We ran HSEsol on Mo₄Nb₃W₂ (#164) and found that its mean density of states in a window of roughly ±0.4 eV centred on E_F is 0.415 states/eV per atom.

When Ba₃O₇Sc₂ (#139) is calculated with AM05 (remark: doubtful: a missing or small moment may come from starting with too little spin, or none), the mean density of states in a window of roughly ±0.4 eV centred on E_F is 0.937 states/eV per atom.

We ran HSE06 on Cu substituting for Ag (site 2 of 2) in 4H-Ag (P63/mmc) (1 in 36) and found that its mean density of states in a window of roughly ±0.4 eV centred on E_F is 0.239 states/eV per atom.

We ran PBEsol on a neutral Sn-on-In antisite defect (Sn_In) (site 3 of 3) in Au₄In₃Sb₂Sn₃ (#8) (36-site supercell) and found that its mean density of states in a window of roughly ±0.4 eV centred on E_F is 0.411 states/eV per atom.

We ran PBEsol on a neutral Zn-on-Au antisite defect (Zn_Au) in AuBa₄Rh₂Zn (#187) (32-site supercell) and found that its mean density of states in a window of roughly ±0.4 eV centred on E_F is 0.774 states/eV per atom.

When W substituting for Al (site 2 of 2) in D022 VAl3 (I4/mmm) (16.7% W) is calculated with MS2, the mean density of states in a window of roughly ±0.4 eV centred on E_F is 0.588 states/eV per atom.

When a substitutional Mn impurity at the Fe site (Mn_Fe) (site 6 of 6) in Co₄Fe₆NiPd (#99) (16.7% Mn substitution) is calculated with HISS (remark: doubtful: the cell isn't fully relaxed), the mean density of states in a window of roughly ±0.4 eV centred on E_F is 0.193 states/eV per atom, the spin polarisation near the Fermi level is 8.61 %, the total magnetic moment per cell is 28.21 μB and the highest spin moment of any atom is 3.959 μB.

We ran OFR2 on a neutral B-site vacancy (V_B) in B₂RuW₂ (#127) (30-site supercell) and found that its mean density of states in a window of roughly ±0.4 eV centred on E_F is 0.611 states/eV per atom.

When Ca substituting for Zr in rock-salt ZrN (Fm-3m) (1 in 27) is calculated with r²SCAN+SOC, the mean density of states in a window of roughly ±0.4 eV centred on E_F is 0.293 states/eV per atom.

When Co substituting for Ni (site 1 of 3) in Ni7Ge (P-6m2) (7.14% Co) is calculated with revTPSS, the mean density of states in a window of roughly ±0.4 eV centred on E_F is 1.230 states/eV per atom, the spin polarisation near the Fermi level is -46.71 %, the total magnetic moment per cell is 6.753 μB and the highest spin moment of any atom is 1.875 μB.

When B₅Fe₁₂Si (#71) is calculated with HSE06, the mean density of states in a window of roughly ±0.4 eV centred on E_F is 0.278 states/eV per atom, the spin polarisation near the Fermi level is -21.56 % and the highest spin moment of any atom is 2.933 μB.

We ran r2SCAN on a neutral Zr-on-Al antisite defect (Zr_Al) (site 3 of 3) in Al₃Zr (#12) (32-site supercell) and found that its mean density of states in a window of roughly ±0.4 eV centred on E_F is 0.294 states/eV per atom.

When a neutral Zr-on-Hf antisite defect (Zr_Hf) in CrHfN₄Zr₂ (#119) (32-site supercell) is calculated with PBEsol, the mean density of states in a window of roughly ±0.4 eV centred on E_F is 0.394 states/eV per atom, the spin polarisation near the Fermi level is 26.21 %, the total magnetic moment per cell is 11.01 μB and the highest spin moment of any atom is 2.513 μB.

We ran HSE06 on a substitutional Sc impurity at the Ti site (Sc_Ti) in Cr₄TaTi (#216) (1-in-4 replacement) and found that its mean density of states in a window of roughly ±0.4 eV centred on E_F is 0.379 states/eV per atom.

When Mg substituting for Mn in Ti2MnPd9 (P4/mmm) (1 in 4) is calculated with PBEsol, the mean density of states in a window of roughly ±0.4 eV centred on E_F is 0.577 states/eV per atom, the spin polarisation near the Fermi level is 11.22 %, the total magnetic moment per cell is 12.39 μB and the highest spin moment of any atom is 3.948 μB.

When Se substituting for O in La2Sc4Ge3O2 (I4/mmm) (1 in 6) is calculated with BEEF-vdW, the mean density of states in a window of roughly ±0.4 eV centred on E_F is 0.626 states/eV per atom.